Mg3CdZn2O6 [P3m1], +2% biaxial strain in the (0001) plane, other dimensions held / DFT (PBE) / average nearest-neighbor distance ⟨dNN⟩ 2.031 Å / shortest Cd–neighbor distance in the first coordination shell 2.183 Å / longest Cd–X distance (X = first-shell neighbor) 2.294 Å
Hf3S3Te2Se [P31m], +2% strain along the [11-20] axis, no transverse cell relaxation / PBE+D3(BJ) / average nearest-neighbor distance ⟨dNN⟩ 2.625 Å / shortest S–neighbor distance in the first coordination shell 2.533 Å / longest S–X distance (X = first-shell neighbor) 2.555 Å
Ga3PAs2 [Pmm2], (100)-plane biaxial strain: +3%, cell clamped out of plane / DFT (PBEsol) / average nearest-neighbor distance ⟨dNN⟩ 2.442 Å / shortest P–neighbor distance in the first coordination shell 2.415 Å / longest P–X distance (X = first-shell neighbor) 2.431 Å
ScTaO4 [P-4m2], at 2.5 GPa / DFT-LDA (remark: doubtful) / average nearest-neighbor distance ⟨dNN⟩ 1.992 Å / shortest Ta–neighbor distance in the first coordination shell 1.959 Å / longest Ta–X distance (X = first-shell neighbor) 1.959 Å
FeB-type titanium monosilicide, +2.4% shear deformation between [100] and [010] / DFT (PBE) / average nearest-neighbor distance ⟨dNN⟩ 2.475 Å / shortest Si–neighbor distance in the first coordination shell 2.398 Å / longest Si–X distance (X = first-shell neighbor) 2.768 Å
umangite (Cu3Se2), +4.5% shear deformation between [001] and [110] / DFT (PBEsol) / average nearest-neighbor distance ⟨dNN⟩ 2.409 Å / shortest Se–neighbor distance in the first coordination shell 2.384 Å / longest Se–X distance (X = first-shell neighbor) 2.524 Å
In3GaAsBi3 [Pmm2], at the lattice parameters of In3GaAsSb3 / DFT (PBEsol) / average nearest-neighbor distance ⟨dNN⟩ 2.701 Å / ⟨dNN⟩ (Bi site, 4-fold coordination) 2.792 Å
TaW2N3 [Amm2], +3% biaxial strain in the (100) plane, other dimensions held / DFT (PBEsol) / average nearest-neighbor distance ⟨dNN⟩ 2.227 Å / shortest Ta–neighbor distance in the first coordination shell 2.236 Å / longest Ta–X distance (X = first-shell neighbor) 2.245 Å
ordered CuS0.5Se0.5 [P3m1], (0001)-plane biaxial strain: +1.5%, cell clamped out of plane / DFT-LDA / average nearest-neighbor distance ⟨dNN⟩ 2.264 Å / shortest Cu–neighbor distance in the first coordination shell 2.219 Å / longest Cu–X distance (X = first-shell neighbor) 2.358 Å
Nb2Ba2O7 [Cmc21], at the lattice parameters of Sr2Nb2O7 / DFT (PBEsol) / average nearest-neighbor distance ⟨dNN⟩ 2.037 Å / mean first-shell distance ⟨R⟩ for the Ba site 2.750 Å
GaBNP [P3m1], at the lattice parameters of InBNP / DFT (PBEsol) / average nearest-neighbor distance ⟨dNN⟩ 1.846 Å / ⟨dNN⟩ (Ga site, 3-fold coordination) 2.061 Å
IrCo2 [P-3m1], +2.4% uniaxial strain along [0001], other dimensions held / DFT (PBEsol) (remark: not the ground state) / average nearest-neighbor distance ⟨dNN⟩ 2.500 Å / shortest Ir–neighbor distance in the first coordination shell 2.596 Å / longest Ir–X distance (X = first-shell neighbor) 2.637 Å
SnCu2Ag [Pm], +3.6% strain along the [001] axis, no transverse cell relaxation / r2SCAN meta-GGA / average nearest-neighbor distance ⟨dNN⟩ 2.683 Å / shortest Cu–neighbor distance in the first coordination shell 2.620 Å / longest Cu–X distance (X = first-shell neighbor) 3.421 Å
Zn2PdTi [P4/mmm], at the lattice parameters of TiNiZn2 / DFT (PBEsol) / average nearest-neighbor distance ⟨dNN⟩ 2.562 Å / ⟨dNN⟩ (Pd site, 8-fold coordination) 2.536 Å
SnTiCa2O6 [Pmm2], at the lattice parameters of Pb2TiSnO6 / DFT (PBEsol) / average nearest-neighbor distance ⟨dNN⟩ 2.025 Å / ⟨dNN⟩ (Ca site, 8-fold coordination) 2.650 Å
Pd3IrSi4 [Pm], at the lattice parameters of IrNi3Si4 / DFT (PBE) / average nearest-neighbor distance ⟨dNN⟩ 2.354 Å / ⟨dNN⟩ (Pd site, 10-fold coordination) 2.546 Å
PtSSe, freestanding sheet, biaxially strained in plane by +1.5% / r2SCAN meta-GGA / average nearest-neighbor distance ⟨dNN⟩ 2.438 Å / thickness between the outermost atoms 2.591 Å / shortest Se–neighbor distance in the first coordination shell 2.507 Å / longest Se–X distance (X = first-shell neighbor) 2.520 Å
VSi3C4 [P3m1], at the lattice parameters of ZrSi3C4 / DFT (PBE) / average nearest-neighbor distance ⟨dNN⟩ 1.963 Å / ⟨dNN⟩ (V site, 4-fold coordination) 2.037 Å
SnCd2GeO6 [R3], at the lattice parameters of Zn2SnGeO6 / DFT (PBEsol) / average nearest-neighbor distance ⟨dNN⟩ 1.923 Å / ⟨dNN⟩ (Cd site, 3-fold coordination) 2.103 Å
Ga3Co [P42/mnm], -1.5% strain along the [001] axis, no transverse cell relaxation / DFT (PBEsol) / average nearest-neighbor distance ⟨dNN⟩ 2.333 Å / shortest Ga–neighbor distance in the first coordination shell 2.331 Å / longest Ga–X distance (X = first-shell neighbor) 2.831 Å
IrWO6 [P4/mmm], (100)-plane biaxial strain: +1%, cell clamped out of plane / DFT (PBE) / average nearest-neighbor distance ⟨dNN⟩ 1.908 Å / shortest Ir–neighbor distance in the first coordination shell 1.907 Å / longest Ir–X distance (X = first-shell neighbor) 1.914 Å
NiCoSi2 [Pmn21], at the lattice parameters of PtNiSi2 / DFT (PBEsol) / average nearest-neighbor distance ⟨dNN⟩ 2.336 Å / ⟨dNN⟩ (Co site, 10-fold coordination) 2.571 Å
Pt2WO6, freestanding sheet / DFT (PBEsol) / average nearest-neighbor distance ⟨dNN⟩ 2.000 Å / thickness between the outermost atoms 2.434 Å / lattice constant a 5.125 Å / ⟨dNN⟩ (O site, 3-fold coordination) 2.103 Å
orthorhombic ZnSiN2 [Pna21], +4.5% shear strain between [010] and [001] / DFT (PBE) / average nearest-neighbor distance ⟨dNN⟩ 1.827 Å / shortest N–neighbor distance in the first coordination shell 1.738 Å / longest N–X distance (X = first-shell neighbor) 1.771 Å